At the HSE06 ΔSCF on r2SCAN+rVV10 geometries level, an O atom (in a molecule with no bond to the surface; bonded to C; accepting 2 H bonds from O) of intact adsorbed CF3COOH on silanol-terminated SiO2 (α-cristobalite, (101) face) with 4.9 single ≡Si–OH sites per nm² (0.61 nm⁻² coverage) (remark: its lab check passed, but had no case like this) shows an O 1s BE (vs. E_vac of the adsorbate-free surface, one-point calibration to experiment) of 538.90 eV and an O 1s binding energy shift relative to the substrate peak of 0.95 eV.